Computed values

Ti$_{2}$RuIrO$_{8}$ (space group #35) (-1% [010] uniaxial strain) was studied in PBE, where its average DOS within approximately ±0.4 eV of the Fermi level equals 0.431 states/eV per atom, its degree of spin polarisation around E$_{F}$ equals -1.92 %, its max. atomic spin moment m$_{s}$ equals 0.603 μ_B, its ΔE vs. the undeformed cell equals 1.161 meV per atom and its uniaxial normal stress (compression negative) equals -3.140 GPa. Sr$_{3}$Mn$_{2}$O$_{5}$Br$_{2}$ (space group #139) was studied in LDA, where its average DOS within approximately ±0.4 eV of the Fermi level equals 0.190 states/eV per atom, its degree of spin polarisation around E$_{F}$ equals 25.78 % and its max. atomic spin moment m$_{s}$ equals 3.075 μ_B. Within PBEsol, ScTaMn$_{4}$ (space group #187) (+2.4% (0001) biaxial strain, out-of-plane dimension fixed) is found to have an average DOS within approximately ±0.4 eV of the Fermi level of 1.359 states/eV per atom, a ΔE vs. the undeformed cell of 22.14 meV per atom and a mean in-plane normal stress in the tension-positive convention of 11.16 GPa. Within PBEsol, Ti$_{3}$TaNi$_{2}$Al$_{6}$ (space group #10) is found to have an average DOS within approximately ±0.4 eV of the Fermi level of 0.598 states/eV per atom. Within PBE, WMoTa$_{2}$S$_{8}$ (space group #156) is found to have an average DOS within approximately ±0.4 eV of the Fermi level of 0.315 states/eV per atom. Cd$_{2}$SbBr (space group #156) was studied in PBE+D3, where its average DOS within approximately ±0.4 eV of the Fermi level equals 0.233 states/eV per atom. Ru$_{3}$Co$_{6}$Cu$_{5}$ (space group #156) was studied in PBEsol, where its average DOS within approximately ±0.4 eV of the Fermi level equals 0.986 states/eV per atom, its degree of spin polarisation around E$_{F}$ equals -20.99 % and its max. atomic spin moment m$_{s}$ equals 1.597 μ_B. Within r²SCAN, WPtSi (space group Amm2) is found to have an average DOS within approximately ±0.4 eV of the Fermi level of 0.518 states/eV per atom. Within PW91, Cu$_{2}$NiO$_{4}$ (space group #74) is found to have an average DOS within approximately ±0.4 eV of the Fermi level of 0.707 states/eV per atom. HfTi$_{5}$C$_{3}$N$_{3}$ (space group #8) ((100) in-plane biaxial strain of +3.6%) was studied in vdW-DF-cx, where its average DOS within approximately ±0.4 eV of the Fermi level equals 0.323 states/eV per atom. Within PBEsol, WMo$_{2}$VS$_{8}$ (space group #25) is found to have an average DOS within approximately ±0.4 eV of the Fermi level of 0.243 states/eV per atom. Within PBEsol, FeCoNi$_{2}$ (space group #25) ((100) in-plane biaxial strain of -1.2%) is found to have an average DOS within approximately ±0.4 eV of the Fermi level of 0.840 states/eV per atom, a degree of spin polarisation around E$_{F}$ of -46.17 %, a max. atomic spin moment m$_{s}$ of 2.728 μ_B, a ΔE vs. the undeformed cell of 2.837 meV per atom and a mean in-plane normal stress in the tension-positive convention of -3.538 GPa.